| Compound | System | Method | Remark | Initial-state O 1s core-level binding energy shift relative to the O average in the defect-free film [eV] | Initial-state ΔBE(O 1s) vs. the same atom without the defect [eV] |
|---|---|---|---|---|---|
| amorphous gallium-zinc oxide (1:5 Ga:Zn) | O atom (bonded to 1 Ga and 2 Zn; 3.88 Å from the defect) at interstitial H (charge +1; as a hydroxyl; nearest metals Zn at 2.4 Å, Zn at 2.4 Å, Zn at 2.5 Å, Zn at 2.5 Å and Zn at 2.7 Å) | r²SCAN | not checked against measurements; a learned potential made the glass; without the cell's charged background, about 0.2 eV higher per unit of positive charge; with the core hole its sign may differ | -0.04 | 0.12 |
| amorphous indium-zinc oxide (1:1 In:Zn) | O atom (of a hydroxyl; neighbours In at 2.08 Å (which has 5 O), In at 2.29 Å (6 O), In at 2.44 Å (6 O); H at 0.971 Å; 0.97 Å from the defect) at interstitial H (charge -1; as a hydroxyl; nearest metals In at 2.6 Å, In at 2.7 Å, In at 3.2 Å, In at 3.2 Å and In at 3.4 Å) | r²SCAN | not checked against measurements; a learned potential made the glass; it may ionize in a larger cell; metals trap two of the electrons, and in HSE06 such forms are almost never as stable as charge +1; without the cell's charged background, about 0.2 eV higher per unit of positive charge; with the core hole its sign may differ | 0.74 | 0.61 |
| amorphous indium-zinc oxide (5:1 In:Zn) | O atom (bonded to 4 In; 2.98 Å from the defect) at interstitial H (charge -1; as H on metal; nearest metals In at 1.8 Å, In at 2.1 Å, In at 2.8 Å, In at 3.1 Å and In at 3.2 Å) | r²SCAN | not checked against measurements; a learned potential made the glass; usually not the lowest form at this charge; without the cell's charged background, about 0.2 eV higher per unit of positive charge; with the core hole its sign may differ | -0.16 | -0.06 |
| a-InGaZnO (In:Ga:Zn = 1:1:2) | O atom (bonded to 2 In and 1 Zn; 3.41 Å from the defect) at an O vacancy holding two H (charge +2; as one H on metal and a hydroxyl; the missing O was bonded to 2 In and 2 Zn; nearest metals Zn at 1.9 Å, In at 2.2 Å, In at 2.5 Å, Zn at 2.6 Å and Ga at 3.3 Å) | r²SCAN | not checked against measurements; a learned potential made the glass; without the cell's charged background, about 0.2 eV higher per unit of positive charge; with the core hole its sign may differ | -0.89 | 0.05 |
| amorphous In-Ga-Zn oxide (In:Ga:Zn = 2:3:1) | O atom (bonded to 3 Ga; to 1 In and 2 Ga without the defect; 2.64 Å from the defect) at an O vacancy holding two H (charge 0; as two H on metals; the missing O was bonded to 2 In and 1 Ga; nearest metals Ga at 1.8 Å, In at 2.1 Å, In at 2.5 Å, Ga at 3.0 Å and Zn at 3.0 Å) | r²SCAN | not checked against measurements; a learned potential made the glass; with the core hole its sign may differ | 0.28 | 0.57 |
| amorphous indium-gallium oxide (2:1 In:Ga) | O atom (bonded to 1 In and 2 Ga; 2.77 Å from the defect) at interstitial H (charge -1; as a hydroxyl; nearest metals Ga at 2.5 Å, In at 2.6 Å, In at 2.7 Å, Ga at 2.8 Å and In at 3.5 Å) | r²SCAN | not checked against measurements; a learned potential made the glass; it may ionize in a larger cell; metals trap two of the electrons, and in HSE06 such forms are almost never as stable as charge +1; without the cell's charged background, about 0.2 eV higher per unit of positive charge; with the core hole its sign may differ | 0.03 | 0.07 |
| low-density amorphous structure of InGaZnO4 at 5.24 grams per cubic centimetre | O atom (bonded to 1 In and 2 Ga; 2.93 Å from the defect) at an O vacancy with one H 2.5 Å away (charge -1; as H on metal; the missing O was bonded to 1 In and 2 Zn; the metals nearest to the vacant site are Zn at 1.2 Å, In at 1.9 Å, Zn at 2.8 Å, Ga at 3.1 Å and Ga at 3.4 Å) | r²SCAN | not checked against measurements; a learned potential made the glass; metals trap two of the electrons, and in HSE06 such forms are almost never as stable as charge +1; without the cell's charged background, about 0.2 eV higher per unit of positive charge; with the core hole its sign may differ | 0.28 | -0.12 |
| amorphous In-Zn oxide (In:Zn = 1:3) | O atom (neighbours Zn at 1.89 Å (which has 4 O), Zn at 1.94 Å (3 O), In at 2.08 Å (5 O); 2.73 Å from the defect) at an O vacancy with one H 3.0 Å away (charge -1; as H on metal; the missing O was bonded to 1 In and 3 Zn; the metals nearest to the vacant site are Zn at 1.4 Å, Zn at 1.5 Å, In at 2.1 Å, Zn at 2.5 Å and Zn at 3.2 Å) | r²SCAN | not checked against measurements; a learned potential made the glass; it may ionize in a larger cell; metals trap two of the electrons, and in HSE06 such forms are almost never as stable as charge +1; without the cell's charged background, about 0.2 eV higher per unit of positive charge; with the core hole its sign may differ | -0.85 | -1.14 |